Formula  Space group  Case  Theory  Remark  Result
Cu(100) with 1.0 F/nm² on the terrace  -  etch step *CuF + *F → CuF2(g) (the Cu is an adatom, and takes F from the terrace), 1.01 nm² cell  transition-state theory on rev-vdW-DF2//r2SCAN+rVV10  not checked against measurements; a higher saddle may lie on the way; the products lie above the transition state  log10 of the rate constant for crossing the barrier (in s⁻¹) at 25 °C 9.4; log10 of the rate constant for crossing the barrier (in s⁻¹) at 250 °C 10.9; log10 of the rate constant for crossing the barrier (in s⁻¹) at 600 °C 11.7
trinickel aluminide (Ni3Al)  Pm-3m  oxygen trapped by the nickel vacancy, O next to 4 Ni  r²SCAN  run without spin, though r2SCAN would give the crystal moments  energy quantum of the softest of the three localised oxygen vibrations with the host held fixed 40 meV; O LVM energy (middle of 3 modes, fixed host) 48 meV; highest vibrational mode energy ħω of O (host atoms fixed) 48 meV